First-principles data

| crystal | space group | case | method | result |
|---|---|---|---|---|
| TiNi6Cu | P4/mmm | - | G₀W₀@r²SCAN | lifetime of electrons at 2 eV by G0W0 6.9 fs; inelastic mean free path of electrons at 2 eV by G0W0 1.7 nm; inelastic mean free path of electrons at 5 eV by G0W0 1.4 nm; lifetime of holes at 2 eV by G0W0 2.4 fs; inelastic mean free path of holes at 2 eV by G0W0 0.4 nm |
| MgRh2 | P63/mmc | start: r²SCAN | G₀W₀@r²SCAN | lifetime of electrons at 2 eV by G0W0 5.3 fs; inelastic mean free path of electrons at 2 eV by G0W0 3.3 nm; lifetime of holes at 2 eV by G0W0 2.9 fs; inelastic mean free path of holes at 2 eV by G0W0 1.0 nm; inelastic mean free path of electrons at 5 eV by G0W0 1.4 nm |
| orthorhombic Pt$_{3}$Pb$_{2}$Te$_{2}$ | Pmmn, No. 59 | - | G₀W₀@r²SCAN | lifetime of electrons at 2 eV by G0W0 7.9 fs; inelastic mean free path of electrons at 2 eV by G0W0 3.7 nm; inelastic mean free path of electrons at 5 eV by G0W0 1.26 nm; lifetime of holes at 2 eV by G0W0 7.9 fs; inelastic mean free path of holes at 2 eV by G0W0 1.4 nm |
| orthorhombic Y$_{6}$MgNi$_{2}$ | Immm, No. 71 | - | G₀W₀@r²SCAN | lifetime of electrons at 2 eV by G0W0 3.3 fs; inelastic mean free path of electrons at 2 eV by G0W0 0.5 nm; inelastic mean free path of electrons at 5 eV by G0W0 0.2 nm; lifetime of holes at 2 eV by G0W0 4.2 fs; inelastic mean free path of holes at 2 eV by G0W0 0.3 nm |
| tetragonal Pd$_{4}$Au$_{3}$Ga | P4/mmm, No. 123 | start: r²SCAN | G₀W₀@r²SCAN | lifetime of electrons at 2 eV by G0W0 12.3 fs; inelastic mean free path of electrons at 2 eV by G0W0 14.2 nm; lifetime of holes at 2 eV by G0W0 5.2 fs; inelastic mean free path of holes at 2 eV by G0W0 1.1 nm; inelastic mean free path of electrons at 5 eV by G0W0 2.4 nm |
| monoclinic Pt$_{5}$Ge | C2/m, No. 12 | start: r²SCAN | G₀W₀@r²SCAN | lifetime of electrons at 2 eV by G0W0 7.2 fs; inelastic mean free path of electrons at 2 eV by G0W0 5.2 nm; lifetime of holes at 2 eV by G0W0 4.0 fs; inelastic mean free path of holes at 2 eV by G0W0 0.9 nm; inelastic mean free path of electrons at 5 eV by G0W0 2.1 nm |
| tetragonal TaMo$_{2}$Be$_{2}$ | P4/mbm, No. 127 | - | G₀W₀@r²SCAN | lifetime of electrons at 2 eV by G0W0 12.3 fs; inelastic mean free path of electrons at 2 eV by G0W0 4.5 nm; inelastic mean free path of electrons at 5 eV by G0W0 1.0 nm; lifetime of holes at 2 eV by G0W0 6.2 fs; inelastic mean free path of holes at 2 eV by G0W0 1.4 nm |
| orthorhombic InSnBi | Pnma, No. 62 | - | G₀W₀@r²SCAN | lifetime of electrons at 2 eV by G0W0 10.8 fs; inelastic mean free path of electrons at 2 eV by G0W0 8.3 nm; inelastic mean free path of electrons at 5 eV by G0W0 1.5 nm; lifetime of holes at 2 eV by G0W0 10.3 fs; inelastic mean free path of holes at 2 eV by G0W0 7.2 nm |